DFT results

- GaSb (F-43m, no. 216), relaxed [100] tensile loading at a fixed hydrostatic pressure of 4 GPa, with the pressurized crystal as the stress and strain reference: r²SCAN separation of the gallium–antimony neighbours most extended by the load at 26.5% applied tensile strain 2.744 Å, separation of the gallium–antimony neighbours most extended by the load at 27.5% applied tensile strain 2.750 Å, separation of the gallium–antimony neighbours most extended by the load at 28.7% applied tensile strain 2.755 Å, separation of the gallium–antimony neighbours most extended by the load at 30% applied tensile strain 2.756 Å